Simulation summary

crystal; space group; system; functional; result
MoTiSe₃Te; P2₁/m; +1% uniaxial strain along [100]; PBEsol; DOS within ~0.4 eV of EF 0.356 states/eV per atom
CrFePtPd; Pmm2; +2.25% shear strain between [001] and [010]; r2SCAN; "DOS within ~0.4 eV of EF 0.727 states/eV per atom; largest local spin magnetic moment μ_spin 3.211 μB"